With PBEsol on HSE06 geometries, we obtain for Ca on Zr's site next to Ta on Zr's site in monoclinic ZrO2 (P21/c) (charge -2, spin 1/2, about C1 symmetry, nucleus: Zr with 7 O at 2.06 to 2.27 Å, 3.43 Å from the atom with the most spin) (remark: hardly checked against measurements for such a metal; the isotropic part lacks core polarization) a ⁹¹Zr dipolar hyperfine term T (A∥ = a_iso + 2T) of 0.74 MHz.
Calculations on a titanium–aluminum defect pair (Ti_Hf–Al_Hf) in HfO4Zr (Pc, #7) (polar orthorhombic phase, Hf and Zr in alternate (001) planes, charge 0, spin 1/2, about C1 symmetry, nucleus: Zr with 7 O at 2.01 to 2.28 Å, 2.25 Å from the atom with the most spin) with r2SCAN on HSE06 geometries (remark: a lower, rearranged state exists; the isotropic part lacks core polarization; in a test radical the isotropic part was over 25% off the all-electron value) yield a ⁹¹Zr dipolar hyperfine term T (A∥ = a_iso + 2T) of -0.51 MHz.